DFT results

Crystal	Symmetry	Functional	Result
SrRhSi	P4/nmm	r2SCAN+rVV10	shear modulus μ 33.3 GPa; E 79.2 GPa; Poisson's ratio ν 0.19; volumetric mass density 4.98 g/cm^3; bulk modulus (K) 29.6 GPa; universal elastic anisotropy index 3.1
NbV₂Pd₉	P4/mmm	r2SCAN	Vzz at the Nb nucleus -0.85 ×10²¹ V/m²; EFG asymmetry (Nb) 0.00; magnitude of CQ(Nb) 6.58 MHz; maximum niobium nuclear quadrupole resonance (NQR) frequency 1.10 MHz; Vzz at the V nucleus 2.11 ×10²¹ V/m²; EFG asymmetry (V) 0.00
Fr₂NaEuBr₆	Fm3̄m	r2SCAN+rVV10	Vzz at the Br nucleus 8.65 ×10²¹ V/m²; EFG asymmetry (Br) 0.24; magnitude of CQ(Br) 64.6 MHz; maximum bromine nuclear quadrupole resonance (NQR) frequency 32.6 MHz
CaLa₂CoSn	P4/mmm	r2SCAN	N(EF) with SOC 0.51 per eV per atom
hcp Eu	P6₃/mmc	r2SCAN	number of electrons outside the atoms per formula unit 0.03
BaCuCmTe₃	Cmcm	r2SCAN+rVV10	ΔE_hull 0.0 meV atom⁻¹; cohesive energy per atom 4.42 eV atom⁻¹; volumetric mass density 7.28 g/cm^3; net magnetic moment 0.00 μB per formula unit; SOC-corrected formation energy -1.405 eV atom⁻¹
Sr₂MgZn₂Sn₂(PO₄)₄	P1	r2SCAN	P–O nearest-neighbor distance 1.51 angstrom; Mg–O nearest-neighbor distance 1.92 angstrom; Zn–O nearest-neighbor distance 1.99 angstrom; Sn–O nearest-neighbor distance 2.10 angstrom; Sr–O nearest-neighbor distance 2.43 angstrom
ZrFeIr	Imma	r2SCAN	Vzz at the Zr nucleus 0.63 ×10²¹ V/m²; EFG asymmetry (Zr) 0.79; magnitude of CQ(Zr) 2.69 MHz; maximum zirconium nuclear quadrupole resonance (NQR) frequency 0.736 MHz; Vzz at the Fe nucleus -4.79 ×10²¹ V/m²; EFG asymmetry (Fe) 0.32
Ti2AuGa2	P4/mbm	r2SCAN	DOS at EF 0.40 per eV per atom
Ba₁₁W₄O₂₃	P1	r2SCAN	average Bader charge of Ba 1.59 e; average Bader charge of W 3.07 e; average Bader charge of O -1.30 e
Sc5Si2Sb2	Cmce	r2SCAN	Sb 5p orbital occupancy per atom 4.0; centroid of the occupied Sb 5p PDOS (EF = 0) -3.03 eV
beta-Mn₂GeO₄	-	r2SCAN+U	300 K effective density of valence-band states NV 2.3e+20 per cm³; spacing between the uppermost valence band and the next one of like spin 0.48 eV; absolute energy difference between the majority- and minority-spin VBMs 0.01 eV
In₄IBrCl₂	P2/m	r2SCAN+rVV10	average Bader charge of In 0.71 e; average Bader charge of I -0.59 e; average Bader charge of Br -0.70 e; average Bader charge of Cl -0.78 e
ScCo₂Al₁₀	Cmcm	r2SCAN	position of the reflectivity dip 480 nm; reflectivity at the dip 59 %
La₂Pt₄InAl₃	P4̄m2	r2SCAN	V/N 20.3 A^3/atom
La₂CrNi₃As₄	P4̄m2	r2SCAN	shear modulus μ 52.7 GPa; E 136 GPa; Poisson's ratio ν 0.29; volumetric mass density 7.54 g/cm^3; bulk modulus (K) 110 GPa; universal elastic anisotropy index 0.23